Calculated properties

LiMgVO₄ (Cmcm)
functional: r2SCAN+rVV10
shear modulus: 62 GPa
E: 156 GPa

Ti₂CN (P4/mmm)
functional: r2SCAN
crystal density: 5.17 g/cc
energy relative to the most stable decomposition products: 6 meV/atom
cohesive energy per atom: 6.94 eV/atom
total density of states (TDOS) at E_F: 0.31 per eV per atom

Ba₂LuSbO₆ (Fm3̄m), (211) surface plane
functional: r2SCAN
surface formation energy: 1.61 J m⁻²

EuBr3 (Cmcm)
functional: r2SCAN+rVV10
formation enthalpy: -1.85 eV/atom
lab value: formation enthalpy -753.1 kJ/mol (orthorhombic, 298.15 K)